Computed values

| compound | space group | system | method | remark | result |
|---|---|---|---|---|---|
| Fe2CoGaC | P2/m | S substituting for C, 1 in 6 | HSE06 | doubtful | substitutional energy 0.07 eV |
| intermetallic CdSnBi₂ | I4̄2d | Sn_{Cd}⁰ defect, supercell size: 32 atoms | LDA | - | density of states within about 0.4 eV of the Fermi energy 0.226 states/eV per atom |
| FeCo2 | P4/mmm | neutral Fe vacancy, 24-atom cell | r2SCAN | - | mean outward relaxation of the nearest neighbours around the defect -0.015 angstrom; maximum host-atom displacement Δr_max 0.059 angstrom |
| intermetallic Sr₃PtSn₃ | P1̄ | Al_{Sn} defect (next to 1 Pt and 1 Sn), 1-in-12 replacement | r2SCAN | - | density of states within about 0.4 eV of the Fermi energy 0.429 states/eV per atom |